First-principles data

compound	symmetry	system	method	remark	result	measured
beta-H₂CdO₂	-	-1.5% strain along the [0001] axis, no transverse cell relaxation	MACE-MPA-0+D3(BJ) (machine-learned potential)	-	softest optical mode frequency at q = 0 (negative if unstable) 231.7 cm⁻¹	-
HfWN₂	P-6m2, #187	-	DFT (PBEsol)	-	softest optical mode frequency at q = 0 (negative if unstable) 97.42 cm⁻¹	-
SrCaPBr	P4/mmm, #123	-	DFT (PBEsol)	-	softest optical mode frequency at q = 0 (negative if unstable) 68.61 cm⁻¹	-
ordered Hf₀.₅Zr₀.₅Se₂	C2/m, #12	sheared by +6.75% between the [010] and [001] axes	PET-OMat-S+D3(BJ) (machine-learned potential)	-	softest optical mode frequency at q = 0 (negative if unstable) 59.92 cm⁻¹	-
KTi2CP	P4mm	-1.5% biaxial strain in the (110) plane	MACE-MPA-0 (machine-learned potential)	-	softest optical mode frequency at q = 0 (negative if unstable) 93.10 cm⁻¹	-
wurtzite AlN	P6₃mc, #186	-0.75% (0001) biaxial strain	r2SCAN+D3(BJ)	-	softest optical mode frequency at q = 0 (negative if unstable) 246.5 cm⁻¹; mean clamped-ion dielectric constant 4.172; n∞ (orientational average) 2.043; optical anisotropy Δn (ne − no) 0.051	unstrained AlN (P63mc): electronic permittivity 4.6; unstrained AlN (wurtzite, P63mc): refractive index 2.15 (300 K, infrared)
SnPdS2	Imma	-	SevenNet-0 (machine-learned potential)	-	softest optical mode frequency at q = 0 (negative if unstable) 36.76 cm⁻¹	-
Sc₄InBP₆	P3m1, #156	-	PET-OMat-S (machine-learned potential)	-	softest optical mode frequency at q = 0 (negative if unstable) -180.1 cm⁻¹	-
ordered BaAl₀.₂₅Ga₀.₇₅SiH	P3m1, #156	lattice fixed to that of Sr₄AlGa₃Si₄H₄	MACE-MPA-0 (machine-learned potential)	-	softest optical mode frequency at q = 0 (negative if unstable) 87.31 cm⁻¹	-
SrCoOTe	Cmcm, #63	-	MACE-MPA-0 (machine-learned potential)	doubtful: it relaxed to a cell whose proportions differ from the given one's by over 8%	softest optical mode frequency at q = 0 (negative if unstable) -89.05 cm⁻¹	-
Ga2PN	P-4m2	at 2 GPa	DFT (PBEsol)	-	softest optical mode frequency at q = 0 (negative if unstable) 126.9 cm⁻¹	-
Li₂TaAsO₆	P4/m, #83	-	PET-OMAD-S (machine-learned potential)	-	softest optical mode frequency at q = 0 (negative if unstable) -219.2 cm⁻¹	-
GeSi₂	I-4m2, #119	-	PET-OMAD-S (machine-learned potential)	-	softest optical mode frequency at q = 0 (negative if unstable) 94.37 cm⁻¹	-
cubic K₃Sb	Fm-3m, #225	pressure: 1 GPa	DFT-LDA	-	softest optical mode frequency at q = 0 (negative if unstable) 74.25 cm⁻¹	-
FeSbAs	Pmn2₁, #31	+1% (001) biaxial strain	DFT (PBE)	-	softest optical mode frequency at q = 0 (negative if unstable) 88.56 cm⁻¹	-
anti-K2NiF4-type Ca₄Sb₂O	-	-3% (001) biaxial strain	DFT (PBEsol)	-	softest optical mode frequency at q = 0 (negative if unstable) -53.41 cm⁻¹	-
KSbO2	R-3m	-	RPBE	-	softest optical mode frequency at q = 0 (negative if unstable) -119.4 cm⁻¹	-
ordered Cd₀.₄Hg₀.₆Se₀.₆Te₀.₄	R3m, #160	-	Stillinger-Weber (force field)	-	softest optical mode frequency at q = 0 (negative if unstable) 26.52 cm⁻¹	-
TiRuIr₂O₈	Cmm2, #35	-	SevenNet-0 (machine-learned potential)	-	softest optical mode frequency at q = 0 (negative if unstable) 112.8 cm⁻¹	-
tetragonal WO₃	P4/nmm, #129	-	DFT (PBE)	doubtful	softest optical mode frequency at q = 0 (negative if unstable) -162.0 cm⁻¹	-
ordered In₀.₅Al₀.₅P₀.₅As₀.₅	P3m1, #156	-0.5% (0001) biaxial strain	DFT (PBEsol)	-	softest optical mode frequency at q = 0 (negative if unstable) 56.66 cm⁻¹	-
ordered Cd₀.₅Mg₀.₅BrI	Pmm2, #25	-	PBE+D3(BJ)	-	softest optical mode frequency at q = 0 (negative if unstable) 26.57 cm⁻¹; mean clamped-ion dielectric constant 3.763; n∞ (orientational average) 1.940	-
B2NP	P-6m2	-	PBE+D3(BJ)	-	softest optical mode frequency at q = 0 (negative if unstable) -222.1 cm⁻¹	-
SiWO₅	I4mm, #107	-	MACE-MPA-0 (machine-learned potential)	-	softest optical mode frequency at q = 0 (negative if unstable) -191.9 cm⁻¹	-
YPaO₄	I4₁/amd, #141	-	DFT (PBEsol)	-	softest optical mode frequency at q = 0 (negative if unstable) 137.8 cm⁻¹; mean clamped-ion dielectric constant 5.485; n∞ (orientational average) 2.342; optical anisotropy Δn (ne − no) 0.052	-
NbSe₂	-	2D sheet	GFN1-xTB (tight binding)	-	softest optical mode frequency at q = 0 (negative if unstable) 111.5 cm⁻¹	-
ZrTe2	-	sheet, +1.5% biaxial strain in its plane	PET-OMAD-S (machine-learned potential)	-	softest optical mode frequency at q = 0 (negative if unstable) 98.20 cm⁻¹	-
YTe	P-6m2, #187	+0.75% (0001) biaxial strain	MACE-MPA-0 (machine-learned potential)	-	softest optical mode frequency at q = 0 (negative if unstable) 131.9 cm⁻¹	-
Sc2Te2ClI	P3m1	-	PBE+D3(BJ)	-	softest optical mode frequency at q = 0 (negative if unstable) 24.65 cm⁻¹	-
InAlO₃	P6₃/mmc, #194	-	DFT (PBEsol)	-	softest optical mode frequency at q = 0 (negative if unstable) 91.79 cm⁻¹	-
SnPtS₄	P3m1, #156	-	PBE+D3(BJ)	-	softest optical mode frequency at q = 0 (negative if unstable) 29.71 cm⁻¹; mean clamped-ion dielectric constant 10.84; n∞ (orientational average) 3.292	-
Hf₂CSi	R-3m, #166	-	PET-OMAD-S (machine-learned potential)	-	softest optical mode frequency at q = 0 (negative if unstable) 118.4 cm⁻¹	-